DFT results

1. methylated amorphous SiO2 with 2.8 Si-CH3/nm² and 1.4 OH/nm² (model of SiOCH), bis(ethylcyclopentadienyl)ruthenium adsorbed on a full inhibitor layer of butyltrihydroxysilane (bound by Si(nBu)(OH)3 → SiC4H11O3* + H*; 2.8 per nm²), less one molecule per cell,, in-plane cell area 1.45 nm²: r2SCAN+rVV10 (remark: not checked against measurements; one patch of a glass that a learned potential made; the slab may have a lower form) adsorption energy for molecular (undissociated) adsorption, negative if favorable -0.90 eV